{"compound": "InGaAlBAs₄", "space_group": "I-4, No. 82", "method": "DFT-r2SCAN", "remark": "without LO-TO splitting", "highest Γ-point phonon frequency [cm-1]": 549}
{"compound": "YScCu₂Ga₂", "space_group": "P-3m1, No. 164", "system": "at 9 GPa", "method": "DFT-HSE06", "remark": "without LO-TO splitting", "highest Γ-point phonon frequency [cm-1]": 266}
{"compound": "VInSbF₆", "space_group": "P3, No. 143", "method": "rVV10", "remark": "without LO-TO splitting", "highest Γ-point phonon frequency [cm-1]": 392}
{"compound": "rock salt scandium monoselenide", "system": "+0.75% biaxial strain in the (110) plane", "method": "DFT (LDA)", "remark": "without LO-TO splitting", "highest Γ-point phonon frequency [cm-1]": 258}
{"compound": "BaIrGa₂", "space_group": "R-3m, No. 166", "method": "DFT-PBEsol", "remark": "without LO-TO splitting", "highest Γ-point phonon frequency [cm-1]": 203}
{"compound": "In₂GaN₂As", "space_group": "P3m1, No. 156", "method": "MACE-MPA-0 (machine-learned potential)", "remark": "without LO-TO splitting", "highest Γ-point phonon frequency [cm-1]": 535}
{"compound": "LaLu₃Se₄F₄", "space_group": "Imm2, No. 44", "method": "DFT-r2SCAN", "remark": "without LO-TO splitting", "highest Γ-point phonon frequency [cm-1]": 381}
{"compound": "Ni₃S", "space_group": "Cmcm, No. 63", "system": "+1.5% biaxial strain in the (001) plane", "method": "DFT-r2SCAN", "remark": "without LO-TO splitting", "highest Γ-point phonon frequency [cm-1]": 423}